- PbTa3S6 (P6_3/mcm, #193), substitutional niobium impurity at the tantalum site (site 1 of 2), substituted fraction x = 1/12: r2SCAN+rVV10+SOC density of states within about 0.4 eV of the Fermi level 0.298 states/eV per atom
- Y3NiZn2Al3 (P-62m), (10-10) surface, 12.0 Å film: r2SCAN work function 3.02 eV
- Ni12Pt3Fe (I4/mmm, #139), neutral platinum-site vacancy (site 2 of 2), 32-atom host supercell: r2SCAN mean outward shift of the defect site's first shell of neighbours -0.056 Å, largest shift of a host atom 0.070 Å
- ilmenite-type ZnGeO3 (R-3), Au substituting for Zn, 1 in 8: r2SCAN lattice constant a 5.003 Å, lattice constant c 14.04 Å, mean distance from the doped site to its 3 nearest neighbours 2.160 Å, change in volume per atom 2.398 %
- Rh7V (Fm-3m, #225): r2SCAN density of states within about 0.4 eV of the Fermi level 1.054 states/eV per atom
- Al3CoTa2(10-10) slab (P6_3/mmc, #194), t_film = 8.8 Å: PET-OMat-S (machine-learned potential) surface energy 1.91 J/m2
- CrW2(101) slab (I4/mmm, #139), t_film = 11.6 Å: PBEsol work function 3.92 eV
- MgB4 (Pnma), Ta substituting for Mg, 1 in 8: PBEsol (remark: doubtful: the moment doesn't fit the electron count, so bands are partly filled on this k-mesh) net spin moment of the cell 0.703 μB, largest spin moment on one atom 0.243 μB
- Pt3Rb2Se4 (Fmmm, #69): PBEsol formation energy -0.65 eV/atom
- PuCl3 (P6_3/m, #176), substitutional calcium impurity at the plutonium site, substituted fraction x = 1/6: PBEsol net spin moment of the cell 24 μB, largest spin moment on one atom 4.582 μB
- GeTe (P2_12_12_1, #19), 2D form, 1L: r2SCAN+rVV10 ionization energy 4.91 eV
- In2Au4Pd (Cmmm, #65), neutral gold-site vacancy (site 1 of 2), 28-atom host supercell: r2SCAN density of states within about 0.4 eV of the Fermi level 0.354 states/eV per atom
- Ba4CaInAl5 (P-6m2), neutral In-on-Ca antisite, 44-atom cell, from the pure elements: r2SCAN+SOC formation energy 0.49 eV
- SnNb8 (I4/mmm, #139): PET-OMat-S (machine-learned potential) bulk modulus 156 GPa
- Zn4Cu3La2Mg (P-4m2, #115), neutral copper-site vacancy (8-fold site), 30-atom host supercell: PBEsol density of states within about 0.4 eV of the Fermi level 0.705 states/eV per atom
- Ga2AgAu4La (R-3m, #166), neutral lanthanum self-interstitial, 32-atom host supercell, chemical potentials taken from the elemental phases: SOGGA11 (remark: doubtful: it includes the strain energy of another functional's geometry) formation energy 0.93 eV
- GaFe5V4(110) slab (P4/mmm, #123), t_film = 8.0 Å: r2SCAN (remark: doubtful) density of states within about 0.2 eV of the Fermi level 0.834 states/eV per atom, spin polarisation near the Fermi level -19.36 %, largest spin moment on one atom 2.752 μB
- orthorhombic ZnSiN2, substitutional boron impurity at the zinc site, substituted fraction x = 1/8: GAM calculated widest gap near the Fermi level 2.849 eV, calculated gap between filled and empty levels 0.163 eV
- ZnMn8Ti2Hf (P3m1, #156): SOGGA11 formation energy -0.23 eV/atom
- tetra-auricupride (CuAu), (101) surface, t_film = 6.6 Å: HSE06 (remark: doubtful: it includes the strain energy of another functional's geometry) surface energy 1.01 J/m2
- MnIr2Al4 (R-3m), (0001) surface, 6.7 Å film: HSE06 work function 3.91 eV
- CdO (Pmmn), neutral O vacancy (site 1 of 2), 24-atom cell, Cd-rich: PBEsol formation energy 0.49 eV
- Nb2CoPtGe2 (Pmc21): r2SCAN mean distance from Pt to its 12 nearest neighbours 2.772 Å
- BiSc4AsSe2 (P2/m, #10): LDA density of states within about 0.4 eV of the Fermi level 0.467 states/eV per atom